trigonal Hg<sub>3</sub>Zn<sub>3</sub>SSe<sub>5</sub> (P3m1) was studied in TASK, where its m<sub>h</sub>* (harmonic average over directions) equals 0.316 m_e.
Ag2ZnF4 (I4/mmm) was studied in BLYP, where its m<sub>h</sub>* (harmonic average over directions) equals 2.843 m_e.
Within LDA (VWN), rock-salt cesium fluoride (Fm-3m) is found to have a m<sub>h</sub>* (harmonic average over directions) of 1.829 m_e.
Within GGA-PBEsol, MgZnPbTiO6 (R3) is found to have a m<sub>h</sub>* (harmonic average over directions) of 1.937 m_e.
monoclinic C<sub>6</sub>H<sub>2</sub>I<sub>4</sub> (P2<sub>1</sub>/c) was studied in MS-B86bl (remark: doubtful), where its m<sub>h</sub>* (harmonic average over directions) equals 1.425 m_e.
Within AK13, triclinic niobium(V) oxide (P-1) (at 12 GPa) is found to have a m<sub>h</sub>* (harmonic average over directions) of 1.278 m_e.
monoclinic TeSe<sub>3</sub>O<sub>8</sub> (C2) was studied in SCAN+rVV10 (remark: doubtful), where its m<sub>h</sub>* (harmonic average over directions) equals 5.729 m_e.
Within r2SCAN+D3(BJ), rhombohedral TaS<sub>2</sub>H (R3m) is found to have a m<sub>h</sub>* (harmonic average over directions) of 0.838 m_e.
Within r2SCAN+D4, orthorhombic C<sub>2</sub>N<sub>2</sub>Te<sub>3</sub> (Pnma) (remark: doubtful) is found to have a m<sub>h</sub>* (harmonic average over directions) of 0.847 m_e.
Within r²SCAN, In3Al2P3Sb2 (Imm2) (+0.5% uniaxial strain along [100]) is found to have a m<sub>h</sub>* (harmonic average over directions) of 0.200 m_e, a strain energy E<sub>s</sub> of 0.183 meV/atom and a uniaxial stress σ (positive in tension) of 0.437 GPa.
trigonal Ca<sub>2</sub>CN<sub>2</sub>H<sub>2</sub> (P-3m1) was studied in GGA-PBEsol, where its m<sub>h</sub>* (harmonic average over directions) equals 1.488 m_e, its polycrystalline shear modulus in the Voigt-Reuss-Hill approximation equals 19.81 GPa, its aggregate Young's modulus Y (VRH) equals 53.54 GPa, its elastic tensor component C<sub>11</sub> equals 94.65 GPa and its elastic tensor component C<sub>12</sub> equals 31.85 GPa.
Within GGA-PBEsol, Fr3CsBrCl3 (Amm2) (remark: doubtful) is found to have a m<sub>h</sub>* (harmonic average over directions) of 1.467 m_e.
rhombohedral MgCd<sub>2</sub>Hg<sub>2</sub>S<sub>5</sub> (R3m) (at 2 GPa) was studied in revTPSS, where its m<sub>h</sub>* (harmonic average over directions) equals 0.248 m_e.
Within GLLB-SC, CdS (R-3m) is found to have a m<sub>h</sub>* (harmonic average over directions) of 1.327 m_e. Measurements on CdS (P63mc) find a hole mass of 0.8 m_e (density-of-states).
Within LDA, triclinic C<sub>10</sub>H<sub>20</sub>MgO<sub>12</sub> (P-1) (remark: doubtful) is found to have a m<sub>h</sub>* (harmonic average over directions) of 4.322 m_e.
Within WC, BaHfSe3 (Amm2) (remark: doubtful: the gap is so narrow that the bands may be inverted) is found to have a m<sub>h</sub>* (harmonic average over directions) of 0.453 m_e.
Within r2SCAN+D3(BJ), C6HI2N3O6 (C2) (remark: doubtful) is found to have a m<sub>h</sub>* (harmonic average over directions) of 3.866 m_e.
Within rVV10, monoclinic C<sub>6</sub>H<sub>4</sub>BCl<sub>3</sub>N<sub>2</sub>Se (C2/m) (at 1.5 GPa) (remark: doubtful) is found to have a m<sub>h</sub>* (harmonic average over directions) of 2.042 m_e.
β-quartz silicon dioxide was studied in LDA (remark: doubtful), where its m<sub>h</sub>* (harmonic average over directions) equals 2.704 m_e.
triclinic C<sub>14</sub>H<sub>12</sub>N<sub>2</sub>O<sub>4</sub> (P-1) (at 6 GPa) was studied in LDA, where its m<sub>h</sub>* (harmonic average over directions) equals 3.291 m_e.
Within LDA, triclinic C<sub>20</sub>H<sub>8</sub>Br<sub>2</sub>Mn<sub>2</sub>O<sub>8</sub>S<sub>2</sub> (P-1) (remark: doubtful) is found to have a m<sub>h</sub>* (harmonic average over directions) of 4.662 m_e.
rhombohedral Li<sub>7</sub>NbO<sub>6</sub> (R3) (+2% biaxial strain in the (11-20) plane, other dimensions held) was studied in GGA-PBEsol, where its m<sub>h</sub>* (harmonic average over directions) equals 1.248 m_e, its strain energy E<sub>s</sub> equals 4.341 meV/atom and its average in-plane stress (σ<sub>xx</sub> + σ<sub>yy</sub>)/2 (tensile > 0) equals 4.294 GPa.
GeH3F (P21/c) was studied in rev-vdW-DF2 (remark: doubtful), where its m<sub>h</sub>* (harmonic average over directions) equals 9.249 m_e.
monoclinic K<sub>3</sub>AsP<sub>2</sub> (C2/c) (-0.8% uniaxial strain along [100]) was studied in optPBE-vdW (remark: doubtful), where its m<sub>h</sub>* (harmonic average over directions) equals 2.441 m_e.